First-principles data

Within ωB97M-V/SMD//B3LYP-D4 with no outer waters and a literature proton hydration energy, the reaction [Cu(C6H5N3)(H2O)2]⁺ ⇌ [Cu(C6H4N3)(H2O)] + H2O + H⁺ in aqueous solution (ligand, in any protonation state: benzotriazole) (remark: this method missed its lab check; the method's mean absolute error on like measurements is 4.1 log units) is found to have a pKa (25 °C) of 4.0 and a standard Gibbs free energy change for the reaction at 25 °C of 22.7 kJ/mol. HN(CH3)2 adsorbed on W(110) was studied in RPBE//rev-vdW-DF2 (remark: the same calculation in rev-vdW-DF2 missed its lab check on binding energies), where its harmonic Gibbs free energy of adsorption at 10 Pa and 200 °C equals 0.74 eV, its harmonic Gibbs free energy of adsorption at 10 Pa and 300 °C equals 0.99 eV and its harmonic Gibbs free energy of adsorption at 10 Pa and 400 °C equals 1.24 eV. a rearranged model of amorphous InGaZnO4 with OH termination in which fluorine replaces 5.2 OH groups per square nanometer (lateral cell area of 1.16 nm²) was studied in r2SCAN+rVV10 (remark: from a provisional projection; one patch of a glass that a learned potential made), where its avg. ICOHP (Ga–O back bonds, intact), before modification, surface Ga binding 1 added F equals -5.75 eV and its mean ICOHP of the intact Ga–O back bonds after modification, for surface Ga bonded to 1 added F equals -5.81 eV. Within RPBE//rev-vdW-DF2, c-[C(CH2CH3)(O)CHCCHCH]* → CH3CH2C(O)CHCCHCH* on Ir(211) is found to have a forward barrier E_a,fwd, referenced to the adsorbed reactant of 0.85 eV. gaseous Zn(NiPr2)⁺ (triplet, cation of: (diisopropylamido)zinc) was studied in ωB97M-V//ωB97X-D3(BJ) (remark: the singlet is spin-contaminated, so the true gap may differ much; a ground state's spin is unsure; the ion is at best metastable), where its E_el(S = 0) − E_el(S = 1) equals 0.13 eV. gaseous Mo(iPrCp)H2 (name: dihydrido(isopropylcyclopentadienyl)molybdenum) was studied in ωB97X-D3(BJ), where its Hirshfeld charge q(Mo) equals 0.40 e, its Hirshfeld charge on the isopropylcyclopentadienyl ligand equals 0.00 e, its Hirshfeld atomic charge of each terminal H bound to the Mo centre equals -0.20 e, its unpaired spin population on molybdenum from Hirshfeld analysis equals 2.67, its Hirshfeld spin population on the isopropylcyclopentadienyl ligand equals 0.25 and its Hirshfeld spin on each terminal H bound directly to the central Mo equals 0.04. A Zn atom (bonded to 3 O; to 4 O without the defect; 3.90 Å from the defect) at an O vacancy holding one H (charge +1; as H on metal; the missing O was bonded to 1 In, 1 Ga and 2 Zn; nearest metals Ga at 1.8 Å, Zn at 1.9 Å, In at 2.4 Å, Zn at 2.6 Å and Ga at 3.6 Å) in amorphous mixed oxide of indium, gallium and zinc in the atomic proportions 1:3:2 was studied in DFT-r2SCAN (remark: such values missed their lab check; a learned potential made the glass), where its C_Q (e²qQ/h) of ⁶⁷Zn equals 53.5 MHz and its EFG tensor asymmetry equals 0.29. The point defect Ge_N in beta-Si3N4 (space group P63/m, no. 176) (+3 charge state, on the nitrogen site with 3 silicon neighbors between 1.73 and 1.74 Å) was studied in DFT-r2SCAN (remark: the vacancy's electrons may be shared out unevenly), where its N Bader charge (one atom, 3.3 Å from the defect center) equals -2.33 e, its N Bader charge (one atom, 3.5 Å from the defect center) equals -2.32 e, its ⟨q_Bader⟩ over 2 Si atoms at 3.5 Å from the defect centre equals 3.10 e, its ⟨q_Bader⟩ over 2 N atoms at 3.6 Å from the defect centre equals -2.31 e and its N Bader charge (one atom, 4.4 Å from the defect center) equals -2.36 e.